- InGaSe₂ [No. 160]: LDA formation energy -0.51 eV/atom
- B2PN [P-4m2]: PET-OMAD-S (machine-learned potential) volume 8.7 Å³/atom
- Zn2PH [P-6m2]: r2SCAN volume 16.0 Å³/atom
- InGa₃N₄ [No. 7]: PBE volume 12.8 Å³/atom
- cubic ZrOS: r2SCAN+rVV10 calculated smallest direct gap 3.500 eV
- Ca₂GeO₄ [No. 186]: PBEsol (remark: without LO-TO splitting) highest zone-center phonon 936 cm-1
- CaAu₅ [No. 216], -3% biaxial strain in the (111) plane: vdW-DF density of states within about 0.2 eV of the Fermi level 0.322 states/eV per atom
- AgCuN [No. 187]: PET-OMAD-S (machine-learned potential) lowest optical phonon at the zone centre (negative if imaginary) 91.31 cm⁻¹
- CaFeF₄ [No. 140], -1.2% biaxial strain in the (001) plane: MACE-MPA-0 (machine-learned potential) volume 13.0 Å³/atom
- RuNi [No. 166]: r2SCAN density of states within about 0.2 eV of the Fermi level 1.225 states/eV per atom, mean Fermi velocity 3.951 10⁵ m/s
- In₃GaTe₄ [No. 97]: PBEsol (remark: without LO-TO splitting) highest zone-center phonon 183 cm-1
- AgGaTe₂ [No. 122]: TASK calculated smallest direct gap 1.189 eV [measured: band gap = 1.32 eV (chalcopyrite, 298 K, direct)]